DFT results

We ran PET-OMAD-S (machine-learned potential) on Ag₁₀InSn (C2/m) and found that its isotropic aggregate V_S is 1.661 km/s and its Debye temperature Θ_D from the average sound velocity is 214.8 K.
When BaVNiSb₂ (I4̄m2) is calculated with DFT-PBEsol, the isotropic aggregate V_S is 1.888 km/s and the Debye temperature Θ_D from the average sound velocity is 218.0 K.